compound & case & method & remark & thermochemical threshold energy at 0 K [eV] \\
\hline
dissociative electron capture by gaseous AsO$_{2}$(OH) to form the AsO$_{2}$⁻ anion and neutral OH & - & B2GP-PLYP-D3(BJ)//ωB97X-D3(BJ) & not checked against measurements & -0.39 \\
dissociative electron capture by gaseous BCl$_{2}$(OSiH$_{3}$) to form the BCl$_{2}$⁻ anion and neutral SiH$_{3}$O & - & PBE0-D3(BJ)//ωB97X-D3(BJ) & not checked against measurements & 5.03 \\
gas-phase dissociative ionization e⁻ + Si(OMe)2(OtBu) → Si(OMe)2 + OtBu⁺ (rearranged) + 2 e⁻ & - & PBE0-D3(BJ)//ωB97X-D3(BJ) & not checked against measurements & 8.78 \\
dissociative ionization of gaseous AlCl2(NSi2H6) by electron impact to give AlCl2, rearranged NSi2H6⁺ and 2 outgoing electrons & - & r2SCAN-D4//ωB97X-D3(BJ) & not checked against measurements & 10.50 \\
the gas-phase dissociative electron attachment e⁻ + GeH3Cl → GeH2Cl + H⁻ & - & PBE0-D3(BJ)//ωB97X-D3(BJ) & not checked against measurements & 2.79 \\
gas-phase dissociative ionization e⁻ + C5Me5 → C10H14⁺ (SMILES C=C1C(C)=C(C)C(C)=C1C) + H + 2 e⁻ & parent molecule: pentamethylcyclopentadienyl radical & PBE0-D3(BJ)//ωB97X-D3(BJ) & not checked against measurements & 9.16 \\
gas-phase dissociative electron attachment e⁻ + ZnMe(CH2tBu) → ZnMe⁻ + CH2tBu & - & B2GP-PLYP-D3(BJ)//ωB97X-D3(BJ) & not checked against measurements & 2.21 \\
gas-phase dissociative electron attachment e⁻ + Zr(vinyl)Cl3 → ZrCl3⁻ + C2H3 & - & CCSD(T)//ωB97X-D3(BJ) & not checked against measurements; a ground state's spin is unsure & 1.95 \\
gas-phase ion-pair formation e⁻ + SbH2(OMe) → SbH(OMe)⁺ + H⁻ + e⁻ & - & B2GP-PLYP-D3(BJ)//ωB97X-D3(BJ) & not checked against measurements & 9.77 \\
gas-phase dissociative electron attachment e⁻ + SiCl2(OtBu) → SiCl(OtBu) + Cl⁻ & - & ωB97M-V//ωB97X-D3(BJ) & not checked against measurements & -0.97 \\
gas-phase dissociative electron attachment e⁻ + HfCp(NMe2) → HfCp + NMe2⁻ & - & PBE0-D3(BJ)//ωB97X-D3(BJ) & not checked against measurements & 3.37 \\
gas-phase dissociative ionization e⁻ + SiPhCl2 → SiCl2 + Ph⁺ + 2 e⁻ & - & PBE0-D3(BJ)//ωB97X-D3(BJ) & not checked against measurements & 10.83 \\